Calculated properties

| Crystal | Symmetry | Method | Highest polar longitudinal frequency [cm-1] | measured |
|---|---|---|---|---|
| YbOCl | R3̄m, No. 166 | r²SCAN+rVV10 and HSE06 | 534 | - |
| CsCr5S8 | C2/m | r²SCAN and HSE06 | 388 | - |
| C₄H₅LiO₂ | C2/c, No. 15 | r²SCAN and r²SCAN+rVV10 | 3158 | - |
| GaMg₂BiO₆ | R3, No. 146 | r²SCAN | 663 | - |
| ZnTbCsSe₃ | Cmcm, No. 63 | r²SCAN and r²SCAN+rVV10 | 245 | - |
| AlGaTeO₆ | P4₂nm, No. 102 | r²SCAN | 824 | - |
| ZnSrOS | Cmc2₁, No. 36 | r²SCAN | 604 | - |
| Zn₄P₆N₁₂Te | I4̄3m, No. 217 | r²SCAN | 1142 | - |
| ferroelectric orthorhombic ZrO₂ | - | r²SCAN | 792 | ZrO2 (fluorite, Fm-3m): zone-centre LO phonon 680 cm⁻¹ |
| In₂SrS₄ | Cccm, No. 66 | r²SCAN and r²SCAN+rVV10 | 353 | - |
| SnFeLaSrO₆ | Pc, No. 7 | r²SCAN+U and HSE06 | 705 | - |
| La₄As₂O₄S₅ | P1, No. 1 | r²SCAN | 517 | - |
| LaSr₂SbO₆ | P2₁/c, No. 14 | r²SCAN | 680 | - |
| Nb₄Ag₂O₁₁ | R3c, No. 161 | r²SCAN | 868 | - |
| GaNaTe₂ | I4/mcm, No. 140 | r²SCAN and r²SCAN+rVV10 | 218 | - |
| KGdS2 | R-3m | r²SCAN+rVV10 and HSE06 | 302 | - |
| Zn2(SeO3)F2 | Pnma | r²SCAN | 827 | - |
| Ga₂Cu₂SeS₃ | C2, No. 5 | r²SCAN | 377 | - |
| Al₂Cu₂Ba₃F₁₆ | P2₁, No. 4 | r²SCAN and HSE06 | 725 | - |
| FeSi-type RuSi | - | r²SCAN | 466 | - |
| α-MnF₄ | - | r²SCAN+U and HSE06 | 789 | - |
| VTa₂F₁₂ | P1̄, No. 2 | r²SCAN+U+rVV10 and HSE06 | 739 | - |
| MnSiON | Pca21 | r²SCAN+U and HSE06 | 1068 | - |
| SrTb2S4 | Pnma | r²SCAN | 351 | - |
| Ag₂Ba₂Se₃ | C2/m, No. 12 | r²SCAN and r²SCAN+rVV10 | 182 | - |
| GaNi₂Ti₂Sb | I4̄2d, No. 122 | r²SCAN | 314 | - |
| Sr3B2N4 | Pm-3m | r²SCAN | 1764 | - |
| Na₃NiCO₇P | P2₁/m, No. 11 | r²SCAN+U and HSE06 | 1608 | - |
| Sb2O5 | C2/c | r²SCAN | 907 | - |
| Al₅Ho₃O₁₂ garnet | - | r²SCAN | 860 | - |
| Fe₂CaSrAs₂F₂ | P4mm, No. 99 | r²SCAN and PBEsol+U | 398 | - |
| In₂CoGeO₆ | R3, No. 146 | r²SCAN+U and HSE06 | 672 | - |